compound & symmetry & theory & result \\
\hline
TiBi & No. 129 & r2SCAN+rVV10 & electrons per atom (filled shells, Ti 3d) 2.9; band centre from the Fermi level (filled shells, Ti 3d) -1.03 eV; electrons per atom (filled shells, Bi 6s) 1.8; band centre from the Fermi level (filled shells, Bi 6s) -10.74 eV; electrons per atom (filled shells, Bi 6p) 3.4; band centre from the Fermi level (filled shells, Bi 6p) -2.49 eV \\
LaCuZnSi2 & No. 119 & r²SCAN & electrons per atom (filled shells, Zn 3d) 9.9; band centre from the Fermi level (filled shells, Zn 3d) -8.25 eV; electrons per atom (filled shells, Si 3p) 3.3; band centre from the Fermi level (filled shells, Si 3p) -3.63 eV \\
Rb2Cu3F8 & No. 12 & r2SCAN+U & electrons per atom (filled shells, Rb 4p) 6.0; band centre from the valence band top (filled shells, Rb 4p) -8.08 eV; electrons per atom (filled shells, Cu 3d) 9.1; band centre from the valence band top (filled shells, Cu 3d) -2.90 eV; electrons per atom (filled shells, F 2p) 5.7; band centre from the valence band top (filled shells, F 2p) -2.77 eV \\
Y2MgCu4Ga3 & No. 115 & r²SCAN & electrons per atom (filled shells, Ga 4p) 2.8; band centre from the Fermi level (filled shells, Ga 4p) -2.55 eV \\
NaLiHfO3 & No. 15 & r²SCAN & electrons per atom (filled shells, Hf 5d) 1.8; band centre from the valence band top (filled shells, Hf 5d) -2.78 eV; electrons per atom (filled shells, O 2p) 5.1; band centre from the valence band top (filled shells, O 2p) -1.71 eV \\
C14H6CrO6S & P-1 & r2SCAN+rVV10 & electrons per atom (filled shells, O 2p) 4.3; band centre from the valence band top (filled shells, O 2p) -6.47 eV; electrons per atom (filled shells, S 3p) 4.1; band centre from the valence band top (filled shells, S 3p) -2.86 eV \\
Ca2MnVO6 & P-1 & r2SCAN+U & electrons per atom (filled shells, Mn 3d) 4.9; band centre from the Fermi level (filled shells, Mn 3d) -4.22 eV; electrons per atom (filled shells, V 3d) 2.8; band centre from the Fermi level (filled shells, V 3d) -4.98 eV; electrons per atom (filled shells, O 2p) 5.1; band centre from the Fermi level (filled shells, O 2p) -3.62 eV \\
K2CaCu2Cl6 & C2/m & r2SCAN+rVV10 & electrons per atom (filled shells, K 3p) 6.0; band centre from the valence band top (filled shells, K 3p) -13.55 eV; electrons per atom (filled shells, Cu 3d) 9.8; band centre from the valence band top (filled shells, Cu 3d) -0.85 eV; electrons per atom (filled shells, Cl 3p) 5.7; band centre from the valence band top (filled shells, Cl 3p) -3.72 eV \\
C24H16O4 & C2 & r2SCAN+rVV10 & electrons per atom (filled shells, C 2p) 2.7; band centre from the valence band top (filled shells, C 2p) -4.89 eV; electrons per atom (filled shells, H 1s) 0.7; band centre from the valence band top (filled shells, H 1s) -5.48 eV; electrons per atom (filled shells, O 2p) 4.6; band centre from the valence band top (filled shells, O 2p) -3.31 eV \\
CaInNpCl6 & No. 163 & r2SCAN+U & electrons per atom (filled shells, In 5s) 2.0; band centre from the valence band top (filled shells, In 5s) -2.33 eV; electrons per atom (filled shells, In 5p) 0.6; electrons per atom (filled shells, Np 6d) 1.6; electrons per atom (filled shells, Np 5f) 4.2; band centre from the valence band top (filled shells, Np 5f) -0.24 eV \\
orthorhombic CsPbBr3 & - & r2SCAN+rVV10 & electrons per atom (filled shells, Cs 5p) 6.0; band centre from the valence band top (filled shells, Cs 5p) -7.65 eV; electrons per atom (filled shells, Pb 6s) 2.0; band centre from the valence band top (filled shells, Pb 6s) -7.04 eV; electrons per atom (filled shells, Pb 6p) 1.4; electrons per atom (filled shells, Br 4p) 5.5 \\
Ba2(OH)2ICl & No. 156 & r²SCAN & electrons per atom (filled shells, Ba 5p) 5.9; band centre from the valence band top (filled shells, Ba 5p) -11.12 eV; electrons per atom (filled shells, O 2p) 5.3; band centre from the valence band top (filled shells, O 2p) -2.34 eV; electrons per atom (filled shells, H 1s) 0.3; band centre from the valence band top (filled shells, H 1s) -4.97 eV \\
La2Ni4PtAs3 & No. 115 & r²SCAN & electrons per atom (filled shells, La 5d) 2.3; band centre from the Fermi level (filled shells, La 5d) -2.99 eV; electrons per atom (filled shells, La 4f) 0.2; band centre from the Fermi level (filled shells, La 4f) -2.04 eV; electrons per atom (filled shells, Ni 3d) 8.9; band centre from the Fermi level (filled shells, Ni 3d) -1.83 eV \\
Y2ZnTiO6 & No. 146 & r²SCAN & electrons per atom (filled shells, O 2p) 5.0; band centre from the valence band top (filled shells, O 2p) -2.01 eV \\
Sc11Ir4Sn9 & Cmmm & r²SCAN & electrons per atom (filled shells, Sn 5p) 3.0; band centre from the Fermi level (filled shells, Sn 5p) -3.25 eV \\
Na6WN4 & P63mc & r²SCAN & electrons per atom (filled shells, W 5d) 3.7; band centre from the valence band top (filled shells, W 5d) -3.06 eV; electrons per atom (filled shells, N 2p) 4.4; band centre from the valence band top (filled shells, N 2p) -1.53 eV \\